Computed values

Compound & Symmetry & System & Method & Highest power factor over relaxation time (300 K) [×10¹⁰ W/(m K² s)] & Highest power factor over relaxation time (600 K) [×10¹⁰ W/(m K² s)] & Highest power factor over relaxation time (900 K) [×10¹⁰ W/(m K² s)] \\
\hline
triclinic hilgardite (Ca2B5O9Cl·H2O) & #1 & negative charge carriers (e⁻) & r²SCAN+SOC & 3.2 & 8.6 & 15 \\